Simulation summary

Hf2ON2 in P1
functional: r2SCAN shifted to the HSE06 gap
calculated offset of the absorption onset above the band gap: 0.32 eV
photon energy hν at the 10 per micron onset of direct absorption: 3.65 eV
α_dir(589 nm): 0.00 per μm
ideal solar conversion efficiency of a 0.5 micron thick PV cell without phonon-assisted absorption: 12.7 %